## AgPt2Y2 [P4/mbm, tetragonal]
r²SCAN results
mean Bader charge (Y): 1.79 e
mean Bader charge (Pt): -1.58 e
mean Bader charge (Ag): -0.41 e

## GeS2Y3 [P-3m1, trigonal]
r²SCAN results
mean Bader charge (Y): 1.76 e
mean Bader charge (Ge): -2.06 e
mean Bader charge (S): -1.61 e

## B2H14N2Ra [Pnc2, orthorhombic]
r2SCAN+rVV10 results
mean Bader charge (Ra): 1.65 e
mean Bader charge (B): 1.77 e
mean Bader charge (N): -1.19 e
mean Bader charge (H): -0.20 e

## Zr2TiRh4As4 [Pm]
r²SCAN results
mean Bader charge (Zr): 1.69 e
mean Bader charge (Ti): 1.44 e
mean Bader charge (Rh): -0.62 e
mean Bader charge (As): -0.58 e

## Rb3ThBr7 [Cm]
r2SCAN+rVV10 results
mean Bader charge (Rb): 0.86 e
mean Bader charge (Th): 2.48 e
mean Bader charge (Br): -0.72 e

## Pd3InP [P1]
r²SCAN results
mean Bader charge (Pd): -0.23 e
mean Bader charge (In): 0.76 e
mean Bader charge (P): -0.07 e

## Au5PdSn8 [I-4, tetragonal]
r²SCAN results
mean Bader charge (Pd): -0.64 e
mean Bader charge (Au): -0.80 e
mean Bader charge (Sn): 0.58 e

## Na6TlBr8 [Fm-3m]
r2SCAN+rVV10 results
mean Bader charge (Na): 0.87 e
mean Bader charge (Tl): 0.84 e
mean Bader charge (Br): -0.76 e

## BaBeNd2O5 [P2_1/c, monoclinic]
r²SCAN results
mean Bader charge (Ba): 1.51 e
mean Bader charge (Nd): 2.16 e
mean Bader charge (Be): 1.74 e
mean Bader charge (O): -1.52 e

## As2IrLa2O2Rh [P-4m2, tetragonal]
r²SCAN results
mean Bader charge (La): 1.99 e
mean Bader charge (Rh): -0.23 e
mean Bader charge (Ir): -0.54 e
mean Bader charge (As): -0.26 e
mean Bader charge (O): -1.35 e

## Ge2NaO6V [C2/c, monoclinic]
r2SCAN+U results
mean Bader charge (Na): 0.89 e
mean Bader charge (Ge): 2.49 e
mean Bader charge (V): 2.01 e
mean Bader charge (O): -1.31 e

## Co2NbZr [P2_1/m, monoclinic]
r²SCAN results
mean Bader charge (Zr): 1.43 e
mean Bader charge (Nb): 0.93 e
mean Bader charge (Co): -1.18 e

## GaO6Sr2Ta [C2/m, monoclinic]
r²SCAN results
mean Bader charge (Sr): 1.63 e
mean Bader charge (Ga): 2.04 e
mean Bader charge (Ta): 2.98 e
mean Bader charge (O): -1.38 e

## TaIrB [Pmma]
r²SCAN results
mean Bader charge (Ta): 1.62 e
mean Bader charge (Ir): -1.00 e
mean Bader charge (B): -0.62 e

## Mg3MnAu12 [P4/mmm]
r²SCAN results
mean Bader charge (Mg): 1.65 e
mean Bader charge (Mn): 1.08 e
mean Bader charge (Au): -0.50 e

## Nb2Pd8Ge [Immm]
r²SCAN results
mean Bader charge (Nb): 1.50 e
mean Bader charge (Pd): -0.44 e
mean Bader charge (Ge): 0.53 e

## Cs2Li2Te4U [C2/m, monoclinic]
r2SCAN+rVV10 results
mean Bader charge (Cs): 0.76 e
mean Bader charge (Li): 0.87 e
mean Bader charge (U): 1.79 e
mean Bader charge (Te): -1.26 e

## Hf4MnRu3 [P4/mmm, tetragonal]
r²SCAN results
mean Bader charge (Hf): 1.46 e
mean Bader charge (Mn): -1.12 e
mean Bader charge (Ru): -1.58 e

## AlGe2Pd7 [I4/mmm, tetragonal]
r²SCAN results
mean Bader charge (Pd): -0.38 e
mean Bader charge (Al): 1.69 e
mean Bader charge (Ge): 0.50 e

## Ca2CrO7V [Cm, monoclinic]
r2SCAN+U results
mean Bader charge (Ca): 1.65 e
mean Bader charge (Cr): 2.15 e
mean Bader charge (V): 2.30 e
mean Bader charge (O): -1.11 e

## Br6MnRb2Sr [Fm-3m, cubic]
r2SCAN+U+rVV10 results
mean Bader charge (Rb): 0.89 e
mean Bader charge (Sr): 1.56 e
mean Bader charge (Mn): 1.38 e
mean Bader charge (Br): -0.79 e

## Ga5Ge [Cmmm, orthorhombic]
r²SCAN results
mean Bader charge (Ga): 0.05 e
mean Bader charge (Ge): -0.25 e

## Al4FeRh5 [P4/mmm, tetragonal]
r²SCAN results
mean Bader charge (Fe): 0.70 e
mean Bader charge (Rh): -1.81 e
mean Bader charge (Al): 2.08 e

## NiRu4P3 [P63mc]
r²SCAN results
mean Bader charge (Ni): 0.16 e
mean Bader charge (Ru): 0.07 e
mean Bader charge (P): -0.14 e